Formula, Space group, Case, Functional, Remark, Result
Al occupying Si sites at the (011) twin plane in C54 TiSi2, -, "solute coverage 0.88 nm⁻², axes a < b < c", LAK + Landauer transport, the same calculation in r2SCAN missed its lab check on pure metals' clean boundaries; the solute hardly binds there; the solute's site lies off the boundary plane; may not be converged, RA_doped − RA_clean 0.011 fΩ m²; areal resistance 0.825 fΩ m²; R̄ 33.7 %; G/A (Landauer) 0.4081 ×10¹⁵ S/m²
"reaction CH3CNHCH3(a) → CH3CNHCH2(a) + H(a) on δ-Ni2Si(100), Ni termination, b < a < c axis convention", -, -, harmonic transition-state theory on optB88-vdW//rev-vdW-DF2, the same calculation in rev-vdW-DF2 missed its lab check on barriers, "200 °C forward rate constant, log10(k/s⁻¹) 5.0; 300 °C forward rate constant, log10(k/s⁻¹) 6.3; 400 °C forward rate constant, log10(k/s⁻¹) 7.3; log10 of the reverse rate coefficient in s⁻¹ per surface site at 300 °C, for unit coverages of the reacting species 8.0"
bcc Mo Σ11 (113)[1-10] symmetric tilt grain boundary containing F, -, areal solute density 1/0.99 nm⁻², RPBE, only its sign in r2SCAN was checked against measurements, "ΔW_sep per solute atom (Rice-Wang), solute at the most stable site of either fracture surface, negative for embrittlement -3.37 eV"
gaseous Al(OH), -, name: hydroxoaluminium, binary-encounter-Bethe (BEB) theory on Hartree-Fock orbitals with an ωB97M-V threshold, not checked against measurements, electron-impact total ionization cross section (TICS) at 10 eV 0.244 Å²; electron-impact total ionization cross section (TICS) at 12 eV 0.819 Å²; electron-impact total ionization cross section (TICS) at 15 eV 1.64 Å²; electron-impact total ionization cross section (TICS) at 20 eV 2.82 Å²; electron-impact total ionization cross section (TICS) at 30 eV 4.20 Å²; electron-impact total ionization cross section (TICS) at 50 eV 5.03 Å²
interstitial Sr in amorphous Si3N4, -, "ground-state site in each structural model, averaged over models", HSE06 on r2SCAN geometries, "not checked against measurements; a learned potential made the glass; the guest binds to a flaw of the glass in some cells; a charge between them is left out, as it didn't stay on the guest", (0/+2) level relative to the valence band maximum 2.02 eV
Si2Cl6(ads) on CoSi(100) with Co/Si termination, -, -, detailed balance with unit sticking on rev-vdW-DF2, "this method missed its lab check on binding energies; some starts fell apart, so it may be short-lived", log10(k_des/s⁻¹) at 200 °C -0.1; log10(k_des/s⁻¹) at 300 °C 3.0; log10(k_des/s⁻¹) at 400 °C 5.1
diamond cubic silicon, -, "As–C defect pair (As_{Si}–C_{i}), spin-polarized, total moment 1 μB at charge state 0 and 0 μB at charge state -1", HSE06, "it has rearranged away from the named sites; such barriers missed their lab check, and real ones can be far lower", "classical barrier to electron trapping by the defect in charge state 0, from configuration-coordinate curves 0.14 eV; Marcus-theory energy barrier to electron capture, initial charge 0 0.13 eV; activation barrier for capture of a hole at charge -1, Marcus model 1.38 eV"
gas-phase reaction Ru(C5Me5)2 → Ru(C5Me5) + C5Me5, -, -, r2SCAN-D4//PBE0-D3(BJ), not checked against measurements, bond dissociation enthalpy at 298 K 563.2 kJ/mol
cubic boron nitride (BN), "F-43m, No. 216", Ti interstitial, r2SCAN with HSE06 band edges, a lower state may be missing; not converged with the cell's size; less sure for a partly filled d or f shell; the host's gap may be too narrow, acceptor ionization energy (-1/0) 5.32 eV; (-1/0) level's depth below the conduction band minimum 0.47 eV
an extra Ru atom in amorphous Al2SiO5, -, "charge 0, mean over cells", PBEsol on r2SCAN geometries, not checked against measurements; a learned potential made the glass, diffusion barrier for 10 Å of travel starting at the global-minimum site 2.59 eV
"aqueous cleavage of the Si-N bond of SiH-NH at a corner of the cage Si4(NH)6, whose other corners bear H (a cluster model of silicon nitride) by acid hydrolysis with H3O⁺", -, "extra explicit waters: 3, etchant: 1 M, mechanism: associative", ωB97M-V/SMD//B3LYP-D4, "this method missed its lab check; rough, as its top isn't a saddle; ωB97M-V's Si-N barriers are far below those from measured etch rates", "effective activation Gibbs energy at 25 °C (maximum rise above the lowest preceding minimum, reactants included) 5.5 kJ/mol; decadic logarithm of the Eyring–Polanyi rate per bond in s⁻¹ at 25 °C with etchant at 1 mol dm⁻³ 11.8"
"near-interface As dangling bond backed by Al, Ga and In (one each) in an Al2O3 on As-terminated In0.5Ga0.5As(001) stack", -, "1.1 Å deep in In0.5Ga0.5As, interface 1, top As-terminated In0.5Ga0.5As(001)/Al2O3 interface", TASK, one site in one model; shallow levels aren't counted, charge state with minimum formation energy at the In0.5Ga0.5As VBM 1 e; most stable defect charge when the Fermi energy is at the bottom of the In0.5Ga0.5As conduction band -1 e